Simulation summary

With r²SCAN+rVV10, we obtain for wurtzite AlN with 16.7% Ca and 16.7% Hf on the cation sublattice ((0001) film, +1% epitaxial strain, one Al$_{32}$Ca$_{8}$Hf$_{8}$N$_{48}$ SQS supercell) a N effective coordination number of 3.5 and a mean bond length of nitrogen atoms of 1.953 Å.

With r²SCAN+rVV10, we obtain for wurtzite AlN with 33.3% Mg and 16.7% Ta on the cation sublattice (cell and ions relaxed to zero stress, single Al$_{24}$Mg$_{16}$Ta$_{8}$N$_{48}$ SQS cell) a N effective coordination number of 3.8 and a mean bond length of nitrogen atoms of 1.949 Å.

Calculations on wurtzite Al$_{0.83}$Sc$_{0.17}$N with 50% Ga on the cation sublattice (cell and ions relaxed to zero stress, single Ga$_{24}$Al$_{16}$Sc$_{8}$N$_{48}$ SQS cell) with r²SCAN+rVV10 yield a N effective coordination number of 3.9 and a mean bond length of nitrogen atoms of 1.944 Å.

Calculations on wurtzite AlN with 8.33% B and 8.33% Lu on the cation sublattice (cell and ions relaxed to zero stress, single Al$_{40}$B$_{4}$Lu$_{4}$N$_{48}$ SQS cell) with r²SCAN+rVV10 yield a N effective coordination number of 3.6 and a mean bond length of nitrogen atoms of 1.853 Å.